2H-MoTe2 (P63/mmc), Pt on Mo's site by HSE06 hybrid DFT → distance from the Pt atom to its nearest neighbour, Te (charge +1) 2.65 Å, displacement of the Pt atom from the lattice site (charge +1) 0.34 Å, distance from the Pt atom to its nearest neighbour, Te (charge 0) 2.65 Å, displacement of the Pt atom from the lattice site (charge 0) 0.31 Å, distance from the Pt atom to its nearest neighbour, Te (charge -1) 2.66 Å, displacement of the Pt atom from the lattice site (charge -1) 0.12 Å
β-Si3N4(10-10) with 4.5 NH2 and 4.5 NH per nm², etch step (*N)2SiF2 + HCl(g) → (*N)SiClF2 + *NH (HCl breaking the Si-N back bond; once the site has reacted with 1 HF), 1.32 nm² cell by rev-vdW-DF2//r2SCAN+rVV10 (remark: not checked against measurements) → reaction energy (from the separated reactants to the product) -0.37 eV